Simulation summary

A sheet of Mo2S3Te in Cm (1 layer) was studied in PBE+D3(BJ), where its formation energy equals -0.70 eV per atom.
Within SevenNet-0+D3(BJ) (machine-learned potential), CaPbHfTiO6 in Pm is found to have a formation energy of -2.92 eV per atom.
Measurements on GeO2 (quartz type, P3121) find a formation enthalpy of -131.7 kcal/mol. Within r²SCAN+D3(BJ), beta-quartz GeO2 in P6222 (remark: doubtful: it includes the strain energy of another functional's geometry) is found to have a formation energy of -1.65 eV per atom.
Within MACE-MPA-0 (machine-learned potential), Ge2BiSbTe4Se in Cm is found to have a formation energy of -0.15 eV per atom.